First-principles data

BCuF5 (C2/c) was studied in r²SCAN shifted to the HSE06 gap, where its direct absorption onset at α = 1 μm⁻¹ equals 5.90 eV, its calculated onset energy in excess of the band gap Eg equals 0.76 eV, its direct absorption onset at α = 10 μm⁻¹ equals 6.30 eV, its absorption coefficient at 589 nm from direct transitions equals 0.00 per μm and its ideal solar cell efficiency for a 0.5 μm thick absorber with direct absorption only equals 0.0 %.
Within r²SCAN+U+rVV10 shifted to the HSE06 gap, Na2Mn2(C2O4)3·2H2O (P21/c) is found to have a direct absorption onset at α = 1 μm⁻¹ of 4.19 eV, a calculated onset energy in excess of the band gap Eg of 0.13 eV, a direct absorption onset at α = 10 μm⁻¹ of 5.83 eV, an absorption coefficient at 589 nm from direct transitions of 0.00 per μm and an ideal solar cell efficiency for a 0.5 μm thick absorber with direct absorption only of 0.0 %.
O8Pt3Sr2 (C2/m) was studied in r²SCAN shifted to the HSE06 gap, where its direct absorption onset at α = 1 μm⁻¹ equals 3.02 eV, its calculated onset energy in excess of the band gap Eg equals 0.18 eV, its direct absorption onset at α = 10 μm⁻¹ equals 4.07 eV, its absorption coefficient at 589 nm from direct transitions equals 0.00 per μm and its ideal solar cell efficiency for a 0.5 μm thick absorber with direct absorption only equals 4.0 %.
Within r²SCAN shifted to the HSE06 gap, Be2F8PuRb (R32) is found to have a direct absorption onset at α = 1 μm⁻¹ of 3.95 eV, a calculated onset energy in excess of the band gap Eg of 0.20 eV, a direct absorption onset at α = 10 μm⁻¹ of 7.36 eV, an absorption coefficient at 589 nm from direct transitions of 0.00 per μm and an ideal solar cell efficiency for a 0.5 μm thick absorber with direct absorption only of 0.1 %.
RbNbSi3O9 (P-6c2) was studied in r²SCAN shifted to the HSE06 gap, where its direct absorption onset at α = 1 μm⁻¹ equals 5.16 eV, its calculated onset energy in excess of the band gap Eg equals 0.02 eV, its direct absorption onset at α = 10 μm⁻¹ equals 5.34 eV, its absorption coefficient at 589 nm from direct transitions equals 0.00 per μm and its ideal solar cell efficiency for a 0.5 μm thick absorber with direct absorption only equals 0.0 %.
SrCr2O7 (strontium dichromate) (P42/nmc) was studied in r²SCAN shifted to the HSE06 gap, where its direct absorption onset at α = 1 μm⁻¹ equals 3.97 eV, its calculated onset energy in excess of the band gap Eg equals 0.05 eV, its direct absorption onset at α = 10 μm⁻¹ equals 4.11 eV, its absorption coefficient at 589 nm from direct transitions equals 0.00 per μm and its ideal solar cell efficiency for a 0.5 μm thick absorber with direct absorption only equals 0.0 %.
C4H14Br2N2NiO6 (P21/c) was studied in r²SCAN+U+rVV10 shifted to the HSE06 gap, where its direct absorption onset at α = 1 μm⁻¹ equals 5.97 eV, its calculated onset energy in excess of the band gap Eg equals 0.06 eV, its direct absorption onset at α = 10 μm⁻¹ equals 6.46 eV, its absorption coefficient at 589 nm from direct transitions equals 0.00 per μm and its ideal solar cell efficiency for a 0.5 μm thick absorber with direct absorption only equals 0.0 %.
Within r²SCAN+U+rVV10 shifted to the HSE06 gap, Cl9Mn2SnTl3 (P-3m1) is found to have a direct absorption onset at α = 1 μm⁻¹ of 3.80 eV, a calculated onset energy in excess of the band gap Eg of 0.23 eV, a direct absorption onset at α = 10 μm⁻¹ of 3.96 eV, an absorption coefficient at 589 nm from direct transitions of 0.00 per μm and an ideal solar cell efficiency for a 0.5 μm thick absorber with direct absorption only of 0.3 %.
Ac2CdN2Br2 (C2/m) was studied in r²SCAN+rVV10 shifted to the HSE06 gap, where its direct absorption onset at α = 1 μm⁻¹ equals 3.77 eV, its calculated onset energy in excess of the band gap Eg equals 0.29 eV, its direct absorption onset at α = 10 μm⁻¹ equals 3.99 eV, its absorption coefficient at 589 nm from direct transitions equals 0.00 per μm and its ideal solar cell efficiency for a 0.5 μm thick absorber with direct absorption only equals 0.3 %.
CeO6SnSr2 (P21/c) was studied in r²SCAN shifted to the HSE06 gap, where its direct absorption onset at α = 1 μm⁻¹ equals 4.63 eV, its calculated onset energy in excess of the band gap Eg equals 0.34 eV, its direct absorption onset at α = 10 μm⁻¹ equals 4.70 eV, its absorption coefficient at 589 nm from direct transitions equals 0.00 per μm and its ideal solar cell efficiency for a 0.5 μm thick absorber with direct absorption only equals 0.0 %.
K3Nd2TmSe6 (C2/m) was studied in r²SCAN+rVV10 shifted to the HSE06 gap (remark: 4f levels left out), where its direct absorption onset at α = 1 μm⁻¹ equals 3.34 eV, its calculated onset energy in excess of the band gap Eg equals 0.68 eV, its direct absorption onset at α = 10 μm⁻¹ equals 3.46 eV, its absorption coefficient at 589 nm from direct transitions equals 0.00 per μm and its ideal solar cell efficiency for a 0.5 μm thick absorber with direct absorption only equals 1.7 %.
Within r²SCAN shifted to the HSE06 gap, PbBeF4 (lead fluoroberyllate) (I41/amd) is found to have a direct absorption onset at α = 1 μm⁻¹ of 7.25 eV, a calculated onset energy in excess of the band gap Eg of 0.18 eV, a direct absorption onset at α = 10 μm⁻¹ of 7.25 eV, an absorption coefficient at 589 nm from direct transitions of 0.00 per μm and an ideal solar cell efficiency for a 0.5 μm thick absorber with direct absorption only of 0.0 %.
BrCl6K (C2/m) was studied in r²SCAN+rVV10 shifted to the HSE06 gap, where its direct absorption onset at α = 1 μm⁻¹ equals 3.21 eV, its calculated onset energy in excess of the band gap Eg equals 0.02 eV, its direct absorption onset at α = 10 μm⁻¹ equals 3.30 eV, its absorption coefficient at 589 nm from direct transitions equals 0.00 per μm and its ideal solar cell efficiency for a 0.5 μm thick absorber with direct absorption only equals 2.7 %.
Within r²SCAN shifted to the HSE06 gap with spin–orbit coupling, La2H2ICl3 (P3m1) is found to have a direct absorption onset at α = 1 μm⁻¹ of 4.24 eV, a calculated onset energy in excess of the band gap Eg of 0.03 eV, a direct absorption onset at α = 10 μm⁻¹ of 4.74 eV, an absorption coefficient at 589 nm from direct transitions of 0.00 per μm and an ideal solar cell efficiency for a 0.5 μm thick absorber with direct absorption only of 0.0 %.
Dy3NOS2 (C2/m) was studied in r²SCAN shifted to the HSE06 gap (remark: 4f levels left out), where its direct absorption onset at α = 1 μm⁻¹ equals 3.68 eV, its calculated onset energy in excess of the band gap Eg equals 0.49 eV, its direct absorption onset at α = 10 μm⁻¹ equals 4.01 eV, its absorption coefficient at 589 nm from direct transitions equals 0.00 per μm and its ideal solar cell efficiency for a 0.5 μm thick absorber with direct absorption only equals 0.8 %.
CsGaSe3 (P21/c) was studied in r²SCAN+rVV10 shifted to the HSE06 gap, where its direct absorption onset at α = 1 μm⁻¹ equals 3.01 eV, its calculated onset energy in excess of the band gap Eg equals 0.28 eV, its direct absorption onset at α = 10 μm⁻¹ equals 3.34 eV, its absorption coefficient at 589 nm from direct transitions equals 0.00 per μm and its ideal solar cell efficiency for a 0.5 μm thick absorber with direct absorption only equals 4.4 %.
C8H12IN3 (P-1) was studied in r²SCAN+rVV10 shifted to the HSE06 gap, where its direct absorption onset at α = 1 μm⁻¹ equals 4.53 eV, its calculated onset energy in excess of the band gap Eg equals 0.06 eV, its direct absorption onset at α = 10 μm⁻¹ equals 5.87 eV, its absorption coefficient at 589 nm from direct transitions equals 0.00 per μm and its ideal solar cell efficiency for a 0.5 μm thick absorber with direct absorption only equals 0.0 %.
Within r²SCAN+rVV10 shifted to the HSE06 gap, C15H17ClO (P21) is found to have a direct absorption onset at α = 1 μm⁻¹ of 3.77 eV, a calculated onset energy in excess of the band gap Eg of 0.00 eV, a direct absorption onset at α = 10 μm⁻¹ of 3.81 eV, an absorption coefficient at 589 nm from direct transitions of 0.00 per μm and an ideal solar cell efficiency for a 0.5 μm thick absorber with direct absorption only of 0.3 %.
Within r²SCAN+rVV10 shifted to the HSE06 gap, Br6InK5 (C2/m) is found to have a direct absorption onset at α = 1 μm⁻¹ of 4.32 eV, a calculated onset energy in excess of the band gap Eg of 0.02 eV, a direct absorption onset at α = 10 μm⁻¹ of 4.55 eV, an absorption coefficient at 589 nm from direct transitions of 0.00 per μm and an ideal solar cell efficiency for a 0.5 μm thick absorber with direct absorption only of 0.0 %.
CoCrGaO4 (P4122) was studied in r²SCAN+U shifted to the HSE06 gap, where its direct absorption onset at α = 1 μm⁻¹ equals 4.37 eV, its calculated onset energy in excess of the band gap Eg equals 0.24 eV, its direct absorption onset at α = 10 μm⁻¹ equals 4.59 eV, its absorption coefficient at 589 nm from direct transitions equals 0.00 per μm and its ideal solar cell efficiency for a 0.5 μm thick absorber with direct absorption only equals 0.0 %.
Within r²SCAN shifted to the HSE06 gap, CO3Tl (R-3) is found to have a direct absorption onset at α = 1 μm⁻¹ of 3.86 eV, a calculated onset energy in excess of the band gap Eg of 0.83 eV, a direct absorption onset at α = 10 μm⁻¹ of 4.40 eV, an absorption coefficient at 589 nm from direct transitions of 0.00 per μm and an ideal solar cell efficiency for a 0.5 μm thick absorber with direct absorption only of 0.1 %.
RbNaBeBr4 (P21/m) was studied in r²SCAN+rVV10 shifted to the HSE06 gap, where its direct absorption onset at α = 1 μm⁻¹ equals 5.75 eV, its calculated onset energy in excess of the band gap Eg equals 0.19 eV, its direct absorption onset at α = 10 μm⁻¹ equals 6.78 eV, its absorption coefficient at 589 nm from direct transitions equals 0.00 per μm and its ideal solar cell efficiency for a 0.5 μm thick absorber with direct absorption only equals 0.0 %.
YMo2F11 (Ibam) was studied in r²SCAN+U shifted to the HSE06 gap, where its direct absorption onset at α = 1 μm⁻¹ equals 3.78 eV, its calculated onset energy in excess of the band gap Eg equals 0.92 eV, its direct absorption onset at α = 10 μm⁻¹ equals 4.64 eV, its absorption coefficient at 589 nm from direct transitions equals 0.00 per μm and its ideal solar cell efficiency for a 0.5 μm thick absorber with direct absorption only equals 1.0 %.
BiS6Y3 (R-3) was studied in r²SCAN+rVV10 shifted to the HSE06 gap, where its direct absorption onset at α = 1 μm⁻¹ equals 3.09 eV, its calculated onset energy in excess of the band gap Eg equals 0.22 eV, its direct absorption onset at α = 10 μm⁻¹ equals 3.22 eV, its absorption coefficient at 589 nm from direct transitions equals 0.00 per μm and its ideal solar cell efficiency for a 0.5 μm thick absorber with direct absorption only equals 3.5 %.
Within r²SCAN shifted to the HSE06 gap, F8InLaNa2 (Pmmm) is found to have a direct absorption onset at α = 1 μm⁻¹ of 7.12 eV, a calculated onset energy in excess of the band gap Eg of 0.37 eV, a direct absorption onset at α = 10 μm⁻¹ of 7.68 eV, an absorption coefficient at 589 nm from direct transitions of 0.00 per μm and an ideal solar cell efficiency for a 0.5 μm thick absorber with direct absorption only of 0.0 %.
CsRbCoBr4 (P21/m) was studied in r²SCAN+U+rVV10 shifted to the HSE06 gap, where its direct absorption onset at α = 1 μm⁻¹ equals 4.27 eV, its calculated onset energy in excess of the band gap Eg equals 0.06 eV, its direct absorption onset at α = 10 μm⁻¹ equals 4.42 eV, its absorption coefficient at 589 nm from direct transitions equals 0.00 per μm and its ideal solar cell efficiency for a 0.5 μm thick absorber with direct absorption only equals 0.0 %.
Within r²SCAN+rVV10 shifted to the HSE06 gap, C14H11LiO4 (P-1) is found to have a direct absorption onset at α = 1 μm⁻¹ of 4.47 eV, a calculated onset energy in excess of the band gap Eg of 0.03 eV, a direct absorption onset at α = 10 μm⁻¹ of 4.68 eV, an absorption coefficient at 589 nm from direct transitions of 0.00 per μm and an ideal solar cell efficiency for a 0.5 μm thick absorber with direct absorption only of 0.0 %.
Within r²SCAN+rVV10 shifted to the HSE06 gap, C7H3KN2O6 (C2/c) is found to have a direct absorption onset at α = 1 μm⁻¹ of 3.68 eV, a calculated onset energy in excess of the band gap Eg of 0.37 eV, a direct absorption onset at α = 10 μm⁻¹ of 4.63 eV, an absorption coefficient at 589 nm from direct transitions of 0.00 per μm and an ideal solar cell efficiency for a 0.5 μm thick absorber with direct absorption only of 0.8 %.
Within r²SCAN shifted to the HSE06 gap, Nd2(SO4)3 (neodymium sulfate) (C2/c) (remark: 4f levels left out) is found to have a direct absorption onset at α = 1 μm⁻¹ of 7.39 eV, a calculated onset energy in excess of the band gap Eg of 0.08 eV, a direct absorption onset at α = 10 μm⁻¹ of 7.73 eV, an absorption coefficient at 589 nm from direct transitions of 0.00 per μm and an ideal solar cell efficiency for a 0.5 μm thick absorber with direct absorption only of 0.0 %.
Within r²SCAN+U+rVV10 shifted to the HSE06 gap, CdCl6KV (Cc) is found to have a direct absorption onset at α = 1 μm⁻¹ of 3.17 eV, a calculated onset energy in excess of the band gap Eg of 0.12 eV, a direct absorption onset at α = 10 μm⁻¹ of 5.46 eV, an absorption coefficient at 589 nm from direct transitions of 0.00 per μm and an ideal solar cell efficiency for a 0.5 μm thick absorber with direct absorption only of 0.9 %.
Within r²SCAN+rVV10 shifted to the HSE06 gap, Na5At4Cl (I4/mmm) is found to have a direct absorption onset at α = 1 μm⁻¹ of 3.58 eV, a calculated onset energy in excess of the band gap Eg of 0.03 eV, a direct absorption onset at α = 10 μm⁻¹ of 4.70 eV, an absorption coefficient at 589 nm from direct transitions of 0.00 per μm and an ideal solar cell efficiency for a 0.5 μm thick absorber with direct absorption only of 0.9 %.
Within r²SCAN+rVV10 shifted to the HSE06 gap, C6H12O6 (P21) is found to have a direct absorption onset at α = 1 μm⁻¹ of 7.57 eV, a calculated onset energy in excess of the band gap Eg of 0.24 eV, a direct absorption onset at α = 10 μm⁻¹ of 8.40 eV, an absorption coefficient at 589 nm from direct transitions of 0.00 per μm and an ideal solar cell efficiency for a 0.5 μm thick absorber with direct absorption only of 0.0 %.